{"compound": "AsLiO₂", "space_group": "R3̄m", "method": "MACE-MPA-0 (machine-learned potential)", "ΔEf [eV/atom]": -1.31}
{"compound": "Co₂GdGe₂", "space_group": "I4/mmm", "method": "PET-OMat-S (machine-learned potential)", "ΔEf [eV/atom]": -0.60}
{"compound": "CSi₂SnTe₈", "space_group": "P3m1", "method": "r²SCAN", "remark": "doubtful: it includes the strain energy of another functional's geometry", "ΔEf [eV/atom]": 0.64}
{"compound": "MnO₄Sb", "space_group": "C222₁", "method": "PBE+U", "ΔEf [eV/atom]": -1.90}
{"compound": "HfO₄Zr", "space_group": "P4̄m2", "method": "r²SCAN", "remark": "doubtful: it includes the strain energy of another functional's geometry", "ΔEf [eV/atom]": -3.73}
{"compound": "B₄Mn₃W₃", "space_group": "Amm2", "method": "GGA-PBEsol", "ΔEf [eV/atom]": -0.44}
{"compound": "CrN₃TiZr", "space_group": "P3m1", "method": "r²SCAN", "remark": "doubtful: it includes the strain energy of another functional's geometry", "ΔEf [eV/atom]": -1.53}
{"compound": "KNa₅S₆", "space_group": "Amm2", "method": "GGA-PBE", "remark": "doubtful: it includes the strain energy of another functional's geometry", "ΔEf [eV/atom]": -0.82}
{"compound": "Al₂O₆PbSr", "space_group": "P4/mmm", "method": "r²SCAN", "ΔEf [eV/atom]": -2.47}
{"compound": "Al₂C₃Ti₅ MAX phase", "method": "GGA-PBEsol", "ΔEf [eV/atom]": -0.81}
{"compound": "CoCrZr", "space_group": "Amm2", "method": "GGA-PBE", "ΔEf [eV/atom]": -0.18}
{"compound": "NaBiTi2O6", "space_group": "P4mm", "method": "GGA-PBE", "remark": "doubtful: it includes the strain energy of another functional's geometry", "ΔEf [eV/atom]": -2.37}
{"compound": "B₅N₆Sb", "space_group": "P6̄m2", "method": "PET-OMAD-S (machine-learned potential)", "remark": "doubtful: it includes the strain energy of another functional's geometry", "ΔEf [eV/atom]": 0.56}
{"compound": "BaNa₂O₄Sn", "space_group": "P6̄m2", "method": "GGA-PBEsol", "remark": "doubtful: it includes the strain energy of another functional's geometry", "ΔEf [eV/atom]": -1.78}
{"compound": "BBa₃", "space_group": "P6₃/mcm", "method": "PBE+D3(BJ)", "ΔEf [eV/atom]": 0.43}
{"compound": "O₂PbSeTi", "space_group": "P4/mmm", "method": "GGA-PBE", "ΔEf [eV/atom]": -1.57}
{"compound": "CdTe₂Zn", "space_group": "P3m1", "method": "GGA-PBEsol", "ΔEf [eV/atom]": -0.37}
{"compound": "K₄Sb₂Zn", "space_group": "C222₁", "method": "PET-OMat-S (machine-learned potential)", "ΔEf [eV/atom]": -0.43}
{"compound": "Cr₄DyFe₂Ga₆", "space_group": "Immm", "method": "GGA-PBE", "ΔEf [eV/atom]": -0.13}
{"compound": "Mn3Ag4ZnO8", "space_group": "C2/m", "method": "PBE+U", "ΔEf [eV/atom]": -1.26}
{"compound": "F₆LaSc", "space_group": "P2/m", "method": "SCAN", "ΔEf [eV/atom]": -4.23}
{"compound": "O₄SiZr", "space_group": "Cmmm", "method": "GGA-PBE", "remark": "doubtful: it includes the strain energy of another functional's geometry", "ΔEf [eV/atom]": -2.82, "lab value": "O4SiZr (zircon, I41/amd): formation enthalpy -2033.4 kJ/mol"}
{"compound": "N₄Sn₂Zr", "space_group": "Pm", "method": "r²SCAN", "remark": "doubtful: it includes the strain energy of another functional's geometry", "ΔEf [eV/atom]": -0.39}
{"compound": "LaLiO₆Sn₂", "space_group": "I4̄2m", "method": "GGA-PBE", "ΔEf [eV/atom]": -2.00}